{"compound": "amorphous HfO2 surface bearing 6.7 OH groups per nm²", "system": "reaction O-H* + Hf(NMe2)4 → O-Hf(NMe2)3* + HNMe2 (Hf(NMe2)4 = tetrakis(dimethylamido)hafnium) at a full inhibitor layer of phenylphosphonic acid (bound by PhPO3H2 + OH* → PC6H5O3* + H* + H2O; 3.3 per nm²), lateral cell area: 1.19 nm²", "method": "r2SCAN+rVV10", "remark": "not checked against measurements; a lower path may exist; one patch of a glass that a learned potential made", "transition-state level, with the zero of energy at the separated reactants [eV]": 1.61, "surface reaction barrier starting from the adsorbed state [eV]": 2.63, "change in transition-state energy due to the inhibitor (inhibited − uninhibited, most favorable site on each) [eV]": 3.67}
{"compound": "clean (110) facet of W", "system": "reaction AlEt3 → C6H14Al* + H* (by C-H scission; AlEt3 = triethylaluminium) at a full inhibitor layer of butanethiol (bound by BuSH → C4H9S* + ½ H2; 6.1 per nm²), less one molecule per cell,, at a gas pressure of 10 Pa, in a 1.48 nm² simulation cell", "method": "transition-state theory on optB88-vdW//r2SCAN+rVV10", "remark": "not checked against measurements; assumes that the H is carried off; from a constrained structure, not a true saddle; its electronic state is in doubt; the inhibitors move aside, over an unknown barrier; the reference layer relaxed to a lower form; the top may be a constrained point on the way into the layer; with estimated vibrations", "log10 of the site-normalised net rate (s⁻¹) at 150 °C, parallel reactions not considered": -11.6, "log10 of the site-normalised net rate (s⁻¹) at 250 °C, parallel reactions not considered": -10.0, "log10 of the site-normalised net rate (s⁻¹) at 350 °C, parallel reactions not considered": -8.9}
{"compound": "clean (10-10) facet of Ru", "system": "reaction MoCl5 → MoCl4* + Cl* at a full inhibitor layer of (dimethylamino)trimethylsilane (bound by SiMe3(NMe2) → SiC5H14N* + ½ H2; 2.2 per nm²), less one molecule per cell,, at a gas pressure of 10 Pa, in a 0.92 nm² simulation cell", "method": "transition-state theory on optB88-vdW//r2SCAN+rVV10", "remark": "not checked against measurements; its electronic state is in doubt; r2SCAN+rVV10's magnetism here may be an artefact; with estimated vibrations", "Arrhenius Ea of the reaction from the adsorbed state at 400 °C [eV]": 0.52, "decadic logarithm of the rate coefficient in s⁻¹ for reaction out of the adsorbed state at 400 °C": 9.3, "log10 of the rate constant of the reverse reaction in s⁻¹ at 400 °C": 8.3, "lg(rf / s⁻¹) per site, reverse reaction excluded, T = 400 °C": 4.1}
{"compound": "bare TiN(100) slab", "system": "reaction AlH3(NMe3) → AlH3* + NMe3* (AlH3(NMe3) = trihydrido(trimethylamine)aluminium) at a full inhibitor layer of aniline (bound by aniline → C6H6N* + ½ H2; 4.5 per nm²), at a gas pressure of 10 Pa, in a 1.78 nm² simulation cell", "method": "transition-state theory on r2SCAN+rVV10", "remark": "not checked against measurements; a by-product's leaving isn't counted; a higher saddle may lie on the way; from a constrained structure, not a true saddle; its electronic state is in doubt; other bonds change too; the inhibitors move aside, over an unknown barrier; the product can fall back, so it assumes a further step that takes 1 s; with estimated vibrations", "log10 of the site-normalised net rate (s⁻¹) at 150 °C, parallel reactions not considered": -24.3, "log10 of the site-normalised net rate (s⁻¹) at 250 °C, parallel reactions not considered": -19.8, "log10 of the site-normalised net rate (s⁻¹) at 350 °C, parallel reactions not considered": -18.5}
{"compound": "amorphous SiO2 with 4.1 OH per nm²", "system": "reaction [C6H5O]* + MoO2Cl2 → Cl* + [C6H5O]MoO2Cl at a full inhibitor layer of phenol (bound by phenol + OH* → C6H5O* + H2O; 4.1 per nm²), 1.45 nm² cell", "method": "r2SCAN+rVV10", "remark": "one patch of a glass that a learned potential made; the slab has a lower form", "Bader net atomic charge of the reacting Si at the saddle point [e]": 3.28, "Bader net atomic charge of the reacting O at the saddle point [e]": -1.22, "Bader net atomic charge of the reacting Mo at the saddle point [e]": 2.53, "Bader net atomic charge of the reacting Cl at the saddle point [e]": -0.71}
{"compound": "amorphous MoO3 surface bearing 4.1 OH groups per square nanometer, a model of the native oxide on Mo metal", "system": "bis(ethylcyclopentadienyl)ruthenium adsorbed on a full inhibitor layer of acetic acid (bound by AcOH + OH* → C2H3O2* + H2O; 4.1 per nm²), less one molecule per cell,, at a gas pressure of 10 Pa, in a 1.46 nm² simulation cell", "method": "transition-state theory on HSE06-D3(BJ)//r2SCAN+rVV10", "remark": "not checked against measurements; a structure isn't fully relaxed; one patch of a glass that a learned potential made; the reference layer relaxed to a lower form; with estimated vibrations", "log10 of the fractional coverage of physisorbed or chemisorbed intact molecules in equilibrium with the gas at 250 °C, not counting reactions": -9.5}
{"compound": "clean (111) facet of Cu", "system": "reaction [C12H28NSi]* + HfCp(NMe2)3 → NMe2* + [C12H28NSi]Hf(C5H5)(NMe2)2* (HfCp(NMe2)3 = (cyclopentadienyl)tris(dimethylamido)hafnium) at a full inhibitor layer of (dimethylamino)dimethyl(octyl)silane (bound by SiMe2(nOct)(NMe2) → SiC12H28N* + ½ H2; 1.3 per nm²), at a gas pressure of 10 Pa, in a 1.48 nm² simulation cell", "method": "transition-state theory on optB88-vdW//r2SCAN+rVV10", "remark": "not checked against measurements; with estimated vibrations", "decadic logarithm of the rate coefficient in s⁻¹ for reaction out of the adsorbed state at 250 °C": -10.5}